DFT results

Within r2SCAN meta-GGA, gadolinium oxide in R-3c is found to have a Bader partial charge averaged over Gd sites of 2.12 e and a Bader partial charge averaged over O sites of -1.41 e. RbLiPaS3 in P21/m was studied in r2SCAN+rVV10, where its atomic volume equals 27.1 Å³ per atom. The 189Os Mössbauer spectrum of OsPS in P21/c was studied in r2SCAN meta-GGA, where its osmium isomer shift δIS (rel. to Ir-189 source) equals 0.28 mm/s. Within r2SCAN meta-GGA, Sr5Pu3O12 in P-62m is found to have a net spin moment of 0.50 Bohr magnetons per atom. Within r2SCAN meta-GGA, Fe4Rh in I4/mmm is found to have an avg. Im ε_inter for λ from 800 to 2500 nm of 31. Within r2SCAN+SOC, AgHgF3 in R3c is found to have a spin splitting ΔEVB of 0.00 meV, a conduction-band spin splitting Δc of 0.00 meV and a conduction band spin splitting parameter αc of 0.06 eV Å. Within r2SCAN meta-GGA, BaPdCu5P2 in P4/mmm is found to have an orbital-resolved DOS at EF for Ba 5d (eV⁻¹ per Ba atom) of 0.24, an orbital-resolved DOS at EF for Pd 4d (eV⁻¹ per Pd atom) of 0.30, an orbital-resolved DOS at EF for Cu 3d (eV⁻¹ per Cu atom) of 0.20 and an orbital-resolved DOS at EF for P 3p (eV⁻¹ per P atom) of 0.53. C10H11NOS in P-1 was studied in r2SCAN+rVV10, where its hole effective mass mh* at 6° from [010] equals 3.2 m₀, its hole mass along an axis tilted 25° from [10−1] equals 15 m₀ and its hole mass along an axis tilted 9° from [101] equals 27 m₀. Within r2SCAN meta-GGA, Hf2MoCo in P4/mmm is found to have an electron occupation of the 5d subshell per hafnium atom of 3.0, a mean energy of the filled hafnium 5d states measured from the Fermi level of -2.06 eV, an electron occupation of the 4d subshell per molybdenum atom of 5.4, a mean energy of the filled molybdenum 4d states measured from the Fermi level of -1.63 eV, an electron occupation of the 3d subshell per cobalt atom of 7.8 and a mean energy of the filled cobalt 3d states measured from the Fermi level of -2.13 eV. Within r2SCAN+U, Li4Ni5Co3O16 in Cm is found to have an energy above the hull (EAH) of 67 meV per atom and a D_calc of 4.94 g/cm3. C14H6Br2O2 in P-1 was studied in r2SCAN+rVV10, where its heat of formation equals -0.06 eV atom⁻¹. CuZnP2O7 in P-1 was studied in r2SCAN meta-GGA, where its C24 equals 17.4 GPa, its C25 equals 30.3 GPa, its C26 equals -2.3 GPa, its C34 equals 10.7 GPa, its C35 equals 26.6 GPa and its C36 equals 5.8 GPa. Li3PaPu3S8 in R-3m was studied in HSE06 hybrid DFT, where its calculated band gap Eg equals 1.18 eV. Within r2SCAN meta-GGA, Sc3Hf4TiN8 in R-3m is found to have a bare intraband plasma frequency ħω_p of 5.91 eV, a lowest of the three principal unscreened plasma energies of 5.70 eV, a lowest bulk plasmon energy of 2.62 eV, a width of the transparency window above the plasmon of 0.08 eV, a −Re(ε)/Im(ε) at a wavelength of 633 nm of 4.3 and a fraction of incident sunlight absorbed by an opaque specimen of 26 %. Within r2SCAN meta-GGA, K2ClF6 in C2/m is found to have an absolute value of the nuclear quadrupole coupling constant of chlorine of 104 MHz and a max. NQR freq. (Cl) of 52.0 MHz. Within r2SCAN+rVV10, CaAg2SnS4 in I-42m is found to have an effective mass of electrons in the (001) plane of 0.29 m₀ and an electron effective mass along the c axis of 0.26 m₀. CaBi2SnO6 in R3 was studied in r2SCAN meta-GGA, where its shear modulus equals 24.0 GPa, its modulus of elasticity equals 65.3 GPa, its Poisson's ratio (μ) equals 0.36, its D_calc equals 7.53 g/cm3, its hydrostatic bulk modulus equals 72.9 GPa and its universal anisotropic index equals 4.5. Within r2SCAN+rVV10, Ni2HfSe3 in P21/m is found to have a largest sphere-integrated spin magnetisation of 0.82 μ_B. Y6RhTe5 in C2/m was studied in r2SCAN+rVV10, where its resistivity × MFP, worst axis equals 74.1 ×10⁻¹⁶ Ω m² and its degree of spin polarization of the current equals -53 %. ordered In0.5Ga0.5S in I4/mcm was studied in r2SCAN meta-GGA, where its dip position in the reflection spectrum equals 530 nm and its dip reflectance equals 26 %. Within r2SCAN meta-GGA, TiCo4Al in F-43m is found to have an electric field gradient (EFG) Vzz at titanium nuclei of 0.00 ×10²¹ V/m², an electric field gradient (EFG) Vzz at cobalt nuclei of -5.36 ×10²¹ V/m², a (Vxx − Vyy)/Vzz at the Co site of 0.00, an absolute value of the nuclear quadrupole coupling constant of cobalt of 54.4 MHz, a max. NQR freq. (Co) of 11.7 MHz and an electric field gradient (EFG) Vzz at aluminum nuclei of 0.00 ×10²¹ V/m². Sc5RhIn4 in P4/mmm was studied in r2SCAN meta-GGA, where its NN Sc–Rh separation equals 2.78 Å and its NN Sc–In separation equals 3.13 Å. Within r2SCAN meta-GGA, NaLiZnH4 in Cmcm is found to have a hole effective mass along the a axis of 1.2 m₀, a m*h,∥c of 1.2 m₀ and an effective mass of holes in the b direction of 1.9 m₀. Within r2SCAN meta-GGA, YNi4Ga in Cmmm is found to have a lightness (L*) of 83, a CIELAB red-green coordinate a* of -2, a b* coordinate in CIELAB colour space of 6 and a chroma C* of 6. Ni6InBi in P4/mmm was studied in r2SCAN meta-GGA, where its Bader partial charge averaged over Ni sites equals -0.14 e, its Bader partial charge averaged over In sites equals 0.54 e and its Bader partial charge averaged over Bi sites equals 0.33 e. Ag5Ga4 in Immm was studied in r2SCAN meta-GGA, where its absorption cross section per particle volume (C_abs/V) for a small sphere immersed in water, 400 to 700 nm equals 9.7 μm²/μm³ and its absorption cross section per particle volume (C_abs/V) for a small sphere immersed in water, 700 to 1350 nm equals 1.8 μm²/μm³. Within r2SCAN meta-GGA, Ag4Cl3F2 in C2/c is found to have a resistivity × MFP, worst axis of 355 ×10⁻¹⁶ Ω m². Within r2SCAN meta-GGA, LaAg8Se6 in R-3 is found to have a heat of formation of -0.43 eV atom⁻¹. Ru2ZnSi in Cmcm was studied in r2SCAN meta-GGA, where its Bader partial charge averaged over Ru sites equals -0.67 e, its Bader partial charge averaged over Zn sites equals 0.37 e and its Bader partial charge averaged over Si sites equals 0.96 e. Within r2SCAN meta-GGA, Zr5SnSi2 in I4/mcm is found to have a bare intraband plasma frequency ħω_p of 2.29 eV, a lowest bulk plasmon energy of 16.93 eV, a fraction of incident sunlight absorbed by an opaque specimen of 48 %, a daylight transmittance of a 10 nm film of 28 %, a width of the photon-energy range with hyperbolic dispersion of 0.00 eV and an avg. Im ε_inter for λ from 800 to 2500 nm of 34. Within r2SCAN meta-GGA, Ru2AlSb in Fm-3m is found to have a reflectance at 450 nm of 49 %, a reflectance at 550 nm of 45 %, a reflectance at 633 nm of 44 % and a reflectance at 650 nm of 44 %. Within HSE06 hybrid DFT, CaB3O3(OH)5·H2O in P-1 is found to have a calculated band gap Eg of 7.58 eV.